First-principles data

Formula & Symmetry & Theory & Magnetic moment [μB/atom] \\
\hline
Pt2CrAl & P4/mmm & r2SCAN meta-GGA & 0.00 \\